Simulation summary

When the band of the bend of OH bonded to Si (the higher in wavenumber of 2 such; one mode per cell) at the reacting site after the step O-SiH3* + H2O → O-SiH2(OH)* + H2 (earlier: SiH3(NiPr2) binds at O-H and loses NiPr2 as HNiPr2) on α-cristobalite SiO2(101) with 4.9 single silanols per nm² (1.6 nm² cell) is calculated with r²SCAN+rVV10 (remark: not checked against measurements; the product may have lower forms), the per-cell infrared absorption intensity for light polarized normal to the surface is 0.6 km/mol.